DFT results

Zn3Mo in Cmmm
functional: r2SCAN
intraband plasma frequency: 3.21 eV
root-mean-square Fermi velocity: 5.79 ×10⁵ m/s
electrical resistivity times electron MFP: 30.1 ×10⁻¹⁶ Ω m²
lowest plasma frequency ωp: 2.68 eV
plasma frequency along the direction where it is highest: 3.75 eV
ρλ product along the best axis: 22.7 ×10⁻¹⁶ Ω m²

Ir3Au2In8 in Cmmm
functional: r2SCAN
intraband plasma frequency: 4.74 eV
root-mean-square Fermi velocity: 7.84 ×10⁵ m/s
electrical resistivity times electron MFP: 18.2 ×10⁻¹⁶ Ω m²
lowest plasma frequency ωp: 4.51 eV
plasma frequency along the direction where it is highest: 5.03 eV
ρλ product along the best axis: 16.0 ×10⁻¹⁶ Ω m²

GaHf in I41/amd
functional: r2SCAN
intraband plasma frequency: 3.56 eV
root-mean-square Fermi velocity: 4.79 ×10⁵ m/s
electrical resistivity times electron MFP: 19.0 ×10⁻¹⁶ Ω m²
lowest plasma frequency ωp: 2.50 eV
plasma frequency along the direction where it is highest: 3.98 eV
ρλ product along the best axis: 15.0 ×10⁻¹⁶ Ω m²

In6NiSr in P4/mmm
functional: r2SCAN
intraband plasma frequency: 5.05 eV
root-mean-square Fermi velocity: 8.72 ×10⁵ m/s
electrical resistivity times electron MFP: 18.0 ×10⁻¹⁶ Ω m²
lowest plasma frequency ωp: 4.30 eV
plasma frequency along the direction where it is highest: 5.39 eV
ρλ product along the best axis: 15.9 ×10⁻¹⁶ Ω m²

Ga8Zn2Cu3 in P2/m
functional: r2SCAN
intraband plasma frequency: 6.77 eV
root-mean-square Fermi velocity: 10.1 ×10⁵ m/s
electrical resistivity times electron MFP: 11.4 ×10⁻¹⁶ Ω m²
lowest plasma frequency ωp: 6.22 eV
plasma frequency along the direction where it is highest: 7.51 eV
ρλ product along the best axis: 9.63 ×10⁻¹⁶ Ω m²

AgPdMg in Cm
functional: r2SCAN
intraband plasma frequency: 6.46 eV
root-mean-square Fermi velocity: 10.7 ×10⁵ m/s
electrical resistivity times electron MFP: 13.1 ×10⁻¹⁶ Ω m²
lowest plasma frequency ωp: 4.99 eV
plasma frequency along the direction where it is highest: 7.83 eV
ρλ product along the best axis: 9.41 ×10⁻¹⁶ Ω m²

CaZnGa6 in P4/mmm
functional: r2SCAN
intraband plasma frequency: 5.47 eV
root-mean-square Fermi velocity: 9.79 ×10⁵ m/s
electrical resistivity times electron MFP: 17.5 ×10⁻¹⁶ Ω m²
lowest plasma frequency ωp: 3.54 eV
plasma frequency along the direction where it is highest: 6.21 eV
ρλ product along the best axis: 14.2 ×10⁻¹⁶ Ω m²

AlRh4Mg2Si in P4/mmm
functional: r2SCAN
intraband plasma frequency: 4.81 eV
root-mean-square Fermi velocity: 8.19 ×10⁵ m/s
electrical resistivity times electron MFP: 19.1 ×10⁻¹⁶ Ω m²
lowest plasma frequency ωp: 4.62 eV
plasma frequency along the direction where it is highest: 4.91 eV
ρλ product along the best axis: 18.5 ×10⁻¹⁶ Ω m²

La8Te in P-62m
functional: r2SCAN
intraband plasma frequency: 2.19 eV
root-mean-square Fermi velocity: 2.28 ×10⁵ m/s
electrical resistivity times electron MFP: 25.7 ×10⁻¹⁶ Ω m²
lowest plasma frequency ωp: 2.03 eV
plasma frequency along the direction where it is highest: 2.48 eV
ρλ product along the best axis: 20.8 ×10⁻¹⁶ Ω m²

SnIn5La6 in Cmmm
functional: r2SCAN
intraband plasma frequency: 2.91 eV
root-mean-square Fermi velocity: 4.98 ×10⁵ m/s
electrical resistivity times electron MFP: 34.2 ×10⁻¹⁶ Ω m²
lowest plasma frequency ωp: 2.78 eV
plasma frequency along the direction where it is highest: 3.09 eV
ρλ product along the best axis: 30.5 ×10⁻¹⁶ Ω m²

Pt2AgIn in P4/mmm
functional: r2SCAN
intraband plasma frequency: 4.63 eV
root-mean-square Fermi velocity: 7.47 ×10⁵ m/s
electrical resistivity times electron MFP: 18.2 ×10⁻¹⁶ Ω m²
lowest plasma frequency ωp: 4.14 eV
plasma frequency along the direction where it is highest: 5.48 eV
ρλ product along the best axis: 13.9 ×10⁻¹⁶ Ω m²

Zr2Ti in Cmcm
functional: r2SCAN
intraband plasma frequency: 2.45 eV
root-mean-square Fermi velocity: 2.78 ×10⁵ m/s
electrical resistivity times electron MFP: 24.8 ×10⁻¹⁶ Ω m²
lowest plasma frequency ωp: 2.14 eV
plasma frequency along the direction where it is highest: 2.63 eV
ρλ product along the best axis: 20.0 ×10⁻¹⁶ Ω m²

A-site-ordered perovskite Co2LaBaO6
functional: r²SCAN+U
intraband plasma frequency: 2.46 eV
root-mean-square Fermi velocity: 4.28 ×10⁵ m/s
electrical resistivity times electron MFP: 35.8 ×10⁻¹⁶ Ω m²
lowest plasma frequency ωp: 2.29 eV
plasma frequency along the direction where it is highest: 2.77 eV
ρλ product along the best axis: 27.9 ×10⁻¹⁶ Ω m²

PtRuLa4 in C2/c
functional: r2SCAN
intraband plasma frequency: 2.06 eV
root-mean-square Fermi velocity: 2.62 ×10⁵ m/s
electrical resistivity times electron MFP: 33.2 ×10⁻¹⁶ Ω m²
lowest plasma frequency ωp: 1.99 eV
plasma frequency along the direction where it is highest: 2.12 eV
ρλ product along the best axis: 31.2 ×10⁻¹⁶ Ω m²

Ga3AuBa2 in Fmmm
functional: r2SCAN
intraband plasma frequency: 3.32 eV
root-mean-square Fermi velocity: 4.74 ×10⁵ m/s
electrical resistivity times electron MFP: 23.2 ×10⁻¹⁶ Ω m²
lowest plasma frequency ωp: 1.69 eV
plasma frequency along the direction where it is highest: 3.92 eV
ρλ product along the best axis: 17.1 ×10⁻¹⁶ Ω m²

ZnAgLaCa in F-43m
functional: r2SCAN
intraband plasma frequency: 3.84 eV
root-mean-square Fermi velocity: 4.81 ×10⁵ m/s
electrical resistivity times electron MFP: 17.1 ×10⁻¹⁶ Ω m²

Pd2TiIn in P4/mmm
functional: r2SCAN
intraband plasma frequency: 3.97 eV
root-mean-square Fermi velocity: 4.57 ×10⁵ m/s
electrical resistivity times electron MFP: 16.8 ×10⁻¹⁶ Ω m²
lowest plasma frequency ωp: 2.81 eV
plasma frequency along the direction where it is highest: 4.44 eV
ρλ product along the best axis: 13.8 ×10⁻¹⁶ Ω m²

La6SbAs3S2 in C2/m
functional: r²SCAN+rVV10
intraband plasma frequency: 3.43 eV
root-mean-square Fermi velocity: 6.49 ×10⁵ m/s
electrical resistivity times electron MFP: 27.8 ×10⁻¹⁶ Ω m²
lowest plasma frequency ωp: 3.35 eV
plasma frequency along the direction where it is highest: 3.51 eV
ρλ product along the best axis: 27.0 ×10⁻¹⁶ Ω m²

Ag14InAl in Amm2
functional: r2SCAN
intraband plasma frequency: 7.18 eV
root-mean-square Fermi velocity: 10.9 ×10⁵ m/s
electrical resistivity times electron MFP: 11.4 ×10⁻¹⁶ Ω m²
lowest plasma frequency ωp: 6.67 eV
plasma frequency along the direction where it is highest: 7.47 eV
ρλ product along the best axis: 10.4 ×10⁻¹⁶ Ω m²

PtIrCa4 in C2/c
functional: r2SCAN
intraband plasma frequency: 2.68 eV
root-mean-square Fermi velocity: 4.21 ×10⁵ m/s
electrical resistivity times electron MFP: 30.2 ×10⁻¹⁶ Ω m²
lowest plasma frequency ωp: 2.14 eV
plasma frequency along the direction where it is highest: 3.37 eV
ρλ product along the best axis: 20.6 ×10⁻¹⁶ Ω m²

PdNa2Br5 in Cmcm
functional: r²SCAN+rVV10
intraband plasma frequency: 2.22 eV
root-mean-square Fermi velocity: 8.08 ×10⁵ m/s
electrical resistivity times electron MFP: 80.4 ×10⁻¹⁶ Ω m²
lowest plasma frequency ωp: 0.14 eV
plasma frequency along the direction where it is highest: 3.83 eV
ρλ product along the best axis: 27.0 ×10⁻¹⁶ Ω m²

Zn2Rh3Hf2 in C2/m
functional: r2SCAN
intraband plasma frequency: 4.03 eV
root-mean-square Fermi velocity: 5.32 ×10⁵ m/s
electrical resistivity times electron MFP: 17.4 ×10⁻¹⁶ Ω m²
lowest plasma frequency ωp: 3.96 eV
plasma frequency along the direction where it is highest: 4.17 eV
ρλ product along the best axis: 16.1 ×10⁻¹⁶ Ω m²

MnLa2BaN4 in Cmcm
functional: r2SCAN
intraband plasma frequency: 1.70 eV
root-mean-square Fermi velocity: 4.04 ×10⁵ m/s
electrical resistivity times electron MFP: 72.1 ×10⁻¹⁶ Ω m²
lowest plasma frequency ωp: 0.46 eV
plasma frequency along the direction where it is highest: 2.85 eV
ρλ product along the best axis: 26.1 ×10⁻¹⁶ Ω m²

Ca3GaGe2 in Pnma
functional: r2SCAN
intraband plasma frequency: 1.75 eV
root-mean-square Fermi velocity: 2.41 ×10⁵ m/s
electrical resistivity times electron MFP: 42.0 ×10⁻¹⁶ Ω m²
lowest plasma frequency ωp: 0.88 eV
plasma frequency along the direction where it is highest: 2.59 eV
ρλ product along the best axis: 21.1 ×10⁻¹⁶ Ω m²